Calculations on Au2HfO5 (P21/c, no. 14) with DFT (r2SCAN) yield a net magnetic moment μ of 0.00 μB/atom.
Calculations on ScTi2Mn (P4/mmm, no. 123) with DFT (r2SCAN) yield a net magnetic moment μ of 0.07 μB/atom.
With r²SCAN+DMFT at 600 K with a fixed double counting, paramagnetic, we obtain for AcFe2Ge2 (C2/m) a paramagnetic DMFT band gap of 0.0 eV, a maximum DMFT instantaneous local moment √⟨m_z²⟩ of 2.34 μ_B and a largest long-time local moment (z component, paramagnetic DMFT) of 1.76 μ_B.
Calculations on ordered Ga0.2Al0.8N (Pmmm, no. 47) with DFT (r2SCAN) yield a computed band-gap energy of 0.00 eV.